Co_Mo–H_ad defect pair in a free-standing trigonal-prismatic (2H) MoS2 monolayer | HSE06 hybrid DFT (remark: not checked against measurements) | Eb (positive = bound) for neutral defects: 2.03 eV
ZnInGaO4 (R3m), Si on In's site, ordered model, charge +1, no free-carrier scattering, 1e20 defects/cm³ | PBEsol (partly with r²SCAN force constants) + T-matrix and Boltzmann transport (remark: the same calculation in r2SCAN missed its lab check on dopants that give free carriers; the defect's scattering is probably a little low; the real, disordered material conducts heat much less well) | κL ∥ c at 300 K: 15.4 W/(m K)
formation of CH2OH* and H* from CH3OH* on the Mo(321) slab with Cp preadsorbed at a surface density of 2.4 nm⁻², 1.67 nm² cell | RPBE//rev-vdW-DF2 (remark: the layer has a lower arrangement that the search missed; the reactant is unbound in this method, so this means little) | forward activation barrier from the adsorbed reactant: 1.15 eV
SrTiO3 glass, reaction Sr-O + H2 → Sr-H + H-O of one molecule with one Sr-O bond, at one 2.54 Å bond picked for a low transition state, with the attacked Sr bonded to 7 O, and the leaving O to 1 Ti and 3 Sr at angles of 100°, 104° and 146° to the bond | r²SCAN on r²SCAN+rVV10 geometries (remark: the same calculation in r2SCAN+rVV10 missed its lab check on reaction energies; a learned potential made the glass; other bonds change too; the search is unsure in glasses with a metal; reducing the cations instead may be far more favourable; the attacked bond doesn't fully break) | ΔE_rxn (vs. free molecule + empty glass, negative = favourable): 0.34 eV
a single Mn adatom on Cu(111) under 3% of biaxial compression | DFT (PBEsol) (remark: not checked against measurements) | ΔE_hop, easy direction: 0.021 eV
otherwise clean pseudomorphic Si0.5Ge0.5(001)-2×1 on Si (−2.0% in-plane strain), reaction AsH* → As* + H* (decomposition of an adsorbed fragment; the group's H moves to a surface Si atom that is two bonds from its site) bridging the two atoms of one dimer (Si and Si), 2.36 nm² cell | RPBE//r²SCAN+rVV10 (remark: not checked against measurements; one random arrangement of the alloy) | ΔE_rxn: -0.08 eV
clean Si(001)-2×1, with its top two layers of Ge, gain peak (mostly the As-H stretch of AsH2 bonded to Ge) in the infrared difference spectrum (after less before, reacting groups only, field normal to the surface, 20 cm-1 line width) of the step AsH3(g) → AsH2* + H* (at the two atoms of one dimer (bare Ge and bare Ge)), 2.4 nm² cell | r²SCAN+rVV10 (remark: the product may have lower forms) | harmonic frequency: 2146 cm-1
diffusion of O along the Mo(110)–TiN(111) coincidence boundary, TiN being N-terminated, matched at 14:13 surface cells, rotated by 0.8°, TiN strained by 0.2% and -2.7% | RPBE (remark: the same calculation in r2SCAN missed its lab check; an idealized interface; the path in the bulk is nearly flat, and its top is unsure) | change in diffusion activation energy from bulk to boundary (direction of lowest activation energy): 1.50 eV | activation energy in the easiest direction minus the bulk value, plus the segregation energy: -0.30 eV
interstitial carbon near the 4H-SiC(0001)/Al2O3 interface, 5.4 Å into the 4H-SiC from interface 2, the C face, (000-1), of 4H-SiC against Al2O3, bonded to 1 C + 2 Si at charge +2, bonded to 4 Si at charge -2 | TASK (remark: one site in one model; shallow levels aren't counted; the defect moves or rebonds away from this site; its depth differs with its charge) | most stable defect charge state at the valence-band edge of 4H-SiC: 2 e | q(EF = EC), 4H-SiC: -2 e
titanium nitride (Fm-3m), P(i) migration, at rest P takes a site of N and pushes that atom out | r²SCAN + harmonic transition-state theory (remark: not checked against measurements; the small cell strains the interstitial, raising its energy; the small cell strains the saddle, raising its energy; a lower path may have been missed; most of the impurity would be trapped at vacancies, so a measured diffusivity would be lower) | log₁₀[D(100 °C)/(m² s⁻¹)]: -31.3 | log₁₀[D(400 °C)/(m² s⁻¹)]: -20.3 | log₁₀[D(800 °C)/(m² s⁻¹)]: -15.3 | diffusion activation energy Q (from the slope of the Arrhenius plot at 400 °C): 1.82 eV | log₁₀ of the diffusivity prefactor in m²/s at 400 °C: -6.7
gaseous COBr2, name: carbonyl bromide | G0W0@ωB97X-D3(BJ)//ωB97X-D3(BJ) | electron binding energy of occupied level 1, numbered downward from the highest with degenerate levels taken together: 11.0 eV | electron binding energy of occupied level 2, numbered downward from the highest with degenerate levels taken together: 11.5 eV | electron binding energy of occupied level 3, numbered downward from the highest with degenerate levels taken together: 11.6 eV | electron binding energy of occupied level 4, numbered downward from the highest with degenerate levels taken together: 11.9 eV | electron binding energy of occupied level 5, numbered downward from the highest with degenerate levels taken together: 12.3 eV | electron binding energy of occupied level 6, numbered downward from the highest with degenerate levels taken together: 16.0 eV
4H-silicon carbide (P6_3mc), As–Si complex (AsSi–SiC), 4H polytype, charge 0, spin 1/2, on the hexagonal site of C and the quasi-cubic site of Si, about Cs symmetry, nucleus: C with 3 Si at 1.87 Å and 1 As at 1.98 Å, 1.98 Å from the atom with the most spin | PBEsol on HSE06 geometries (remark: this charge is never the stable one) | carbon-13 contact hyperfine coupling: 72.6 MHz | axial component b of the carbon-13 hyperfine tensor (A∥ = a + 2b): 8.09 MHz | site spin magnetisation (Voronoi-cell integration): 0.099 electrons
bare W(110) surface, C atom (bonded to H and 2 C, and to W of the surface; C-C 1.44 to 1.45 Å, C-surface W 2.52 Å; one of 2 alike) of intact adsorbed benzaldehyde, coverage 0.88 per nm² | r²SCAN ΔSCF on r²SCAN+rVV10 geometries (remark: not checked against measurements) | core-level C 1s binding-energy shift (relative to C bonded to H and 2 C in gaseous benzaldehyde, a mean over 2 such atoms, after adding the adsorbate-free surface's work function): -1.08 eV | initial-state part of the C 1s shift (relative to C bonded to H and 2 C in gaseous benzaldehyde, a mean over 2 such atoms, after adding the adsorbate-free surface's work function): 1.75 eV | final-state (screening) part of the C 1s shift (relative to C bonded to H and 2 C in gaseous benzaldehyde, a mean over 2 such atoms, after adding the adsorbate-free surface's work function): -2.83 eV
Pd2Si (P-62m), interstitial Na | optB86b-vdW on r²SCAN geometries (remark: not checked against measurements) | heat of solution of Na from bulk sodium: 1.26 eV
SiO2 model cluster Si(OH)F2-OSiH3 at the second transition state of its silicon–oxygen bond scission by H3PO4 in aqueous medium, 1 further explicit water, etchant at 1 mol/L, associative path; at this point: H transfer | ωB97M-V/SMD//B3LYP-D4 | Wiberg bond order between the central Si and the leaving O: 0.46 | IAO-derived charge of the silicon center: 1.99 e | IAO charge q(O) of the leaving atom: -0.91 e
InGaZnO4 (space group R3m) doped with 1.4×10²¹ cm⁻³ P on 11.1% of the Zn sites, crystal with Ga and Zn in separate layers, periodic array of neutral dopants, at the undoped r2SCAN lattice, site symmetry m, no spin-orbit coupling | r2SCAN meta-GGA (remark: not checked against measurements; the host is distorted throughout the cell; another form is close in energy, and other methods may prefer it; the valence band edge is ill-defined) | Ev(doped) − Ev(undoped) for the lowest sublevel of the split edge: -0.258 eV | spectral weight (SW) of the lowest of the levels split from the top of the valence band: 17 % | Ev(doped) − Ev(undoped) for the second-lowest sublevel of the split edge: 0.024 eV | weight of the second-lowest split VBM level in the spectral function: 21 % | third-lowest valence band edge sublevel shift on doping: 0.196 eV | spectral weight of the third-lowest level of the split top of the valence band: 15 %
gas-phase dissociative ionization e⁻ + Y(NMe2)2(OH) → Y(NMe2)(OH) + NMe2⁺ (rearranged) + 2 e⁻ | B2GP-PLYP-D3(BJ)//ωB97X-D3(BJ) (remark: not checked against measurements) | Eth (thermochemical, 0 K): 9.25 eV
monoclinic hafnium oxide, Nb–Sc complex (NbHf–ScHf), charge +1, spin 1/2, about C1 symmetry, nucleus: Nb with 7 O at 1.88 to 2.28 Å, part of the defect, 4.27 Å from the atom with the most spin | DD-PBE0 on HSE06 geometries | site spin magnetisation (Voronoi-cell integration): -0.001 electrons
cyclo[C(CH3)CH2CH2CHCH](ads) on HfN(100), Hf/N-terminated | r²SCAN+rVV10//rev-vdW-DF2 (remark: the same calculation in rev-vdW-DF2 missed its lab check) | formation energy referenced to gas-phase CH4 and H2: 4.78 eV
IrF6 on the (111) surface of iridium precovered with 21.3 boron atoms per nm², 1.03 nm² cell | rev-vdW-DF2 (remark: the surface itself rearranges; an adsorbed state may be short-lived; the search may have missed a lower arrangement of the layer) | q_Bader(ads): -2.13 e | work function change upon adsorption, ΔΦ: 1.59 eV | top harmonic vibrational frequency of the adsorbed species: 649 cm-1
outward diffusion of F at the Sc-terminated ScSi(010) surface, axes c < a < b, 1.7 F atoms/nm², from its most stable site 2.15 to 4.3 Å deep to that up to 2.15 Å deep | BEEF-vdW on rescaled rev-vdW-DF2 geometries (remark: not checked against measurements) | overall activation barrier Ea (not ZPE-corrected): 1.75 eV
CH3NN* → CH2NN* + H* on Pt(111) | r²SCAN+rVV10//rev-vdW-DF2 (remark: the same calculation in rev-vdW-DF2 missed its lab check) | forward activation barrier from the adsorbed reactant: 1.04 eV
hexagonal gallium nitride, P–S complex (PN–SN), charge +1, C1 symmetry, local vibrational mode: the highest of 3, in a phonon gap | RPBE at r²SCAN's lattice (remark: its lab check passed, but had no case like this) | harmonic vibrational frequency: 492 cm-1
SiH3N(CH3)2 adsorbed on Ni-terminated δ-Ni2Si(100) (axes b < a < c) precovered with 13.4 Si per nm², 1.05 nm² cell | r²SCAN+rVV10//rev-vdW-DF2 (remark: the same calculation in rev-vdW-DF2 missed its lab check on clean surfaces; the surface itself rearranges; an adsorbed state may be short-lived; it may split as it lands; the clean surface was searched harder than the layer; it binds differently on the clean surface) | coverage-induced change in adsorption energy from the clean surface (positive if weaker): 1.27 eV
clean silver (111) surface, ordered monolayer of the alkyne C12H5F17 (R-C≡CH → RCC* + ½ H2, R = 1H,1H,2H,2H-perfluorodecyl), 3.47 molecules per nm², 1 per cell | rev-vdW-DF2 (remark: not checked against measurements) | ΔE_rxn per molecule (vs uncoated surface + gas, negative if favourable): -0.74 eV | SAM formation energy per area vs the unfunctionalized surface and gas-phase precursor (favorable when negative): -2.6 eV/nm² | bare-substrate work function: 4.76 eV
the reaction Si2H6* → 2 SiH3* on Si-terminated NiSi2(111) precovered with 1.7 PF3 per nm², 1.15 nm² cell | harmonic transition-state theory on RPBE//rev-vdW-DF2 (remark: an adsorbed state may be short-lived; only an estimate, as no saddle converged) | log10 of the reverse rate constant in s⁻¹ at 300 °C, per site at unit coverages: -6.4
CH2C(OH)CHCO* → CH2C(O)CHCO* + H* on Rh(100) | RPBE//rev-vdW-DF2 (remark: not checked against measurements) | reaction energy relative to isolated adsorbed species, without coadsorbate interactions: -0.43 eV
amorphous In-Ga oxide (In:Ga = 1:5), O atom (bonded to 1 In and 2 Ga; 2.95 Å from the defect) at interstitial H (charge -1; as H on metal; nearest metals In at 1.7 Å, Ga at 2.3 Å, Ga at 2.7 Å, Ga at 2.9 Å and Ga at 3.0 Å) | r2SCAN meta-GGA (remark: not checked against measurements; a learned potential made the glass; usually not the lowest form at this charge; includes a lasting rearrangement of the glass; without the cell's charged background, about 0.2 eV higher per unit of positive charge; with the core hole its sign may differ) | initial-state O 1s core-level shift (CLS) from the mean O binding energy in the defect-free film: -0.42 eV | O 1s binding energy shift without final-state effects, relative to the same atom in the absence of the defect: 0.02 eV
one Pd atom filling a single Al vacancy 2.2 Å beneath the Al/Ir-terminated (110) facet of IrAl | r²SCAN+rVV10 on rescaled rev-vdW-DF2 geometries (remark: the same calculation in rev-vdW-DF2 missed its lab check on pure metals) | formation energy of substitutional Pd on the Al site (referenced to the elemental solids): 3.35 eV | E_seg (vs. equivalent site 4.4 Å deep, negative when this site is preferred): -0.11 eV
SiO2 on Si0.5Ge0.5(001) strained to Si, Si dangling bond (backed by two Si and one Ge, a centre of the Pb family) with added F near the interface, 0.9 Å into the Si0.5Ge0.5 from interface 1 | HISS (remark: one site in one model; the site was built around H, so may be tight; a lower structure may be missing; not checked against measurements) | Eb(F) at constant q = 0 (vs. free F atom, Eb > 0 means bound): 5.73 eV | F BE w.r.t. isolated atom (Fermi level at Si0.5Ge0.5 VB maximum, positive = bound): 5.73 eV | F binding energy Eb (free-atom reference, positive if bound, EF at Si0.5Ge0.5 midgap): 5.73 eV | F binding energy Eb (free-atom reference, positive if bound, EF at the Si0.5Ge0.5 CBM): 5.37 eV
diamond-cubic Ge (Fd-3m), Co on Ge's site, neutral, 1 unpaired electron, 1e20 defects/cm³ | r²SCAN + T-matrix and Boltzmann transport (remark: this method missed its lab check; leaves out scattering by the defect's spin or reorientation) | average phonon-defect relaxation rate 1/τ at 0.5 THz, force-constant change only: 0.14 ns⁻¹ | average phonon-defect relaxation rate 1/τ at 1 THz, force-constant change only: 2.9 ns⁻¹ | average phonon-defect relaxation rate 1/τ at 1.5 THz, force-constant change only: 36 ns⁻¹ | average phonon-defect relaxation rate 1/τ at 2 THz, force-constant change only: 63 ns⁻¹ | average phonon-defect relaxation rate 1/τ at 3 THz, force-constant change only: 58 ns⁻¹ | average phonon-defect relaxation rate 1/τ at 4 THz, force-constant change only: 17 ns⁻¹
SiHCl3* → SiCl3* + H* on Si-terminated TaSi2(10-12) with 11.8 Si/nm² preadsorbed, 1.53 nm² cell | harmonic transition-state theory on RPBE//rev-vdW-DF2 (remark: may be too fast, as any rise to the separated fragments isn't counted) | log10 of the reaction probability per gas-surface collision at 300 °C: -11.4